Calculated properties

DFT (r2SCAN) run on Cu2HfSTe2 in C2/m, no. 12 finished: barycentre of the filled part of the Te 5p band referenced to the valence band edge Ev = -3.47 eV, sulfur 3p occupation number per atom = 4.7, barycentre of the filled part of the S 3p band referenced to the valence band edge Ev = -4.14 eV